Calculated properties

Crystal; Theory; Remark; Result
Nb(CH₃O)₃(ads) → Nb(CH₃O)₂(ads) + CH₃O(ads) on NbSi₂(10-12) with Si termination; optB88-vdW//rev-vdW-DF2; this method puts whole depositions too far uphill; ΔE of reaction with adsorbates at infinite separation -0.39 eV
HCO(a) → CH(a) + O(a) on the Cu(111) facet; harmonic transition-state theory on rev-vdW-DF2; this method missed its lab check on barriers; "200 °C forward rate constant, log10(k/s⁻¹) -3.7; 300 °C forward rate constant, log10(k/s⁻¹) -0.9; 400 °C forward rate constant, log10(k/s⁻¹) 1.0; base-10 logarithm of the per-site reverse rate constant in s⁻¹ at 300 °C and unit coverages 5.2"